With r2SCAN+rVV10, we obtain for interstitial Au in Ge4Se3S (P-1) (an ordered alloy) a distance from the Au atom to its nearest neighbour, Ge (charge +1) of 2.37 Å.
Calculations on an Au interstitial defect (Au_i) in orthorhombic germanium selenide with r2SCAN+rVV10 (remark: this charge state isn't settled) yield a distance from the Au atom to its nearest neighbour, Ge (charge +1) of 2.39 Å and a distance from the Au atom to its nearest neighbour, Se (charge -1) of 2.49 Å.